DFT results

GaAlSb2 (R3m), Cd substituting for Al, under +2.4% of biaxial strain in the (0001) plane ({111} on the underlying cubic axes), 1 in 7; DFT (PBEsol); calculated electronic gap between occupied and empty levels: 0.000 eV
hexagonal RuMnAs (P-62m); DFT (PBE); net magnetic moment μ: 1.3 μ_B/atom [experiment: saturation moment per atom = 1.3 μB (Fe2P type)]
tetragonal InScN2 (110) (P4/mmm), thickness t = 4.6 Å; DFT-LDA (remark: doubtful: it includes the strain energy of another functional's geometry); surface formation energy: 1.2 J/m2
tetragonal Al5Rh4Ir (P4/m), neutral vacancy on the Al sublattice (V_{Al}) (next to 8 Rh), 30-atom host supercell, chemical potentials taken from the elemental phases; DFT (PBEsol); defect formation enthalpy ΔHf: 2.5 eV
monoclinic TiZrHfPb3O9 (Cm); r²SCANh (remark: doubtful: it includes the strain energy of another functional's geometry); ΔE_mix vs. Cm Pb3Zr2TiO9 and Cm Pb3Hf2TiO9: 0.466 meV per atom
trigonal Sn5SSe9 (P3m1), Sb atom occupying a Se lattice site (Sb_{Se}) (site 8 of 9), 1 out of 27; PBEsol+D3(BJ) (remark: doubtful: it includes the strain energy of another functional's geometry); substitutional energy: 1.3 eV
fergusonite NbLaO4 (010), thickness t = 11.4 Å; MACE-MPA-0+D3(BJ) (machine-learned potential); surface formation energy: 1.2 J/m2
SnSTe (F-43m), (001) surface, 5.6 Å film; DFT (PBEsol); work function: 4.7 eV
ferroelectric NbLiO3 (11-20), thickness t = 7.6 Å; DFT-LDA; IP: 7.4 eV
CuPt-type Ga2AsSb, neutral vacancy on the As sublattice (V_{As}), 28-atom supercell; PBE+D3(BJ); density of states within about 0.4 eV of the Fermi energy: 0.253 states/eV per atom
2H epsilon-GaSe, ultrathin sheet, number of layers: 1; PBE+D3(BJ); conduction band minimum below the vacuum level: 3.8 eV [experiment: GaSe (phase not stated): electron affinity = 3.35 eV]
rhombohedral NiO (R-3m), neutral vacancy on the Ni sublattice (V_{Ni}), supercell size: 28 atoms, chemical potential limit: O-rich; AM05 (remark: doubtful: it includes the strain energy of another functional's geometry); defect formation enthalpy ΔHf: -1.4 eV
YAl3In2N6 (P3m1), O substituting for N (site 1 of 6), 1 in 24; DFT (PBE) (remark: doubtful); net spin magnetic moment per cell: 0.054 μB; highest spin moment of any atom: 0.009 μB
orthorhombic VSi2 (001) (Fddd), thickness t = 8.3 Å; DFT (PBEsol) (remark: doubtful: it includes the strain energy of another functional's geometry); surface formation energy: 2.3 J/m2
monoclinic ScYSi2O7 (C2), neutral vacancy on the O sublattice (V_{O}) (site 2 of 4), 33-atom supercell; DFT (PBE); maximum change in position of a host atom: 0.195 Å
monoclinic SnSi2N4 (P21/m), Sb atom occupying a Si lattice site (Sb_{Si}) (site 2 of 2), 1 out of 8; r2SCAN meta-GGA; cell length a: 8.034 Å; unit-cell parameter b: 3.145 Å; lattice parameter c: 8.214 Å; average bond length at the dopant site (4 nearest neighbors): 2.007 Å; ΔV/V (per-atom volumes): 4.380 %